{"compound": "β-Si3N4", "space_group": "P6_3/m", "system": "pair made of substitutional germanium on the silicon site and a vacant silicon site (Ge(Si)–Vac(Si)), charge -1, spin 1/2, about C1 symmetry, nucleus: N with 3 Si at 1.74 to 1.75 Å, 2.6 Å from the atom with the most spin", "method": "DD-PBE0 on HSE06 geometries", "isotropic ¹⁴N hyperfine coupling a [MHz]": 11.3, "axial ¹⁴N hyperfine coupling b (A∥ = a + 2b) [MHz]": 5.15, "quadrupole coupling eQVzz/h of ¹⁴N [MHz]": -1.93, "net spin on the atom (in its Voronoi cell) [electrons]": 0.090}
{"compound": "wurtzite GaN", "space_group": "P63mc", "system": "Li on Ga's site, charge 0, spin 1, about Cs symmetry, nucleus: N with 3 Ga at 1.95 Å and 1 Li at 2.33 Å, with the most spin, mean of 2 alike", "method": "DD-PBE0 on HSE06 geometries", "isotropic ¹⁴N hyperfine coupling a [MHz]": 11.7, "axial ¹⁴N hyperfine coupling b (A∥ = a + 2b) [MHz]": 16.6, "quadrupole coupling eQVzz/h of ¹⁴N [MHz]": 3.88, "net spin on the atom (in its Voronoi cell) [electrons]": 0.714}